Computed values

monoclinic ZrO2 (P21/c), C on O's site next to Sr on Zr's site, charge -1, spin 1/2, on the O site with 3 Zr at a mean 2.09 Å, about C1 symmetry, nucleus: Zr with 7 O at 2.05 to 2.27 Å, 3.13 Å from the atom with the most spin / r2SCAN on HSE06 geometries (remark: the isotropic part lacks core polarization; in a test radical the isotropic part was over 25% off the all-electron value) / axial ⁹¹Zr hyperfine coupling b (A∥ = a + 2b) -1.95 MHz
HfZrO4 (HZO) (#7), pair made of Sr on the Hf site and H at an interstitial site, polar orthorhombic phase, Hf and Zr in alternate (001) planes, charge 0, spin 1/2, about C1 symmetry, nucleus: Zr with 7 O at 2.02 to 2.29 Å, 4.02 Å from the atom with the most spin / HSE06 (remark: this charge is never the stable one; the isotropic part lacks core polarization) / axial ⁹¹Zr hyperfine coupling b (A∥ = a + 2b) -5.15 MHz